Calculated properties

rhombohedral HfNb3WC5 in No. 160 was studied in rev-vdW-DF2, where its density of electronic states g(E) within roughly 0.4 eV on either side of the Fermi level equals 0.327 states/eV per atom.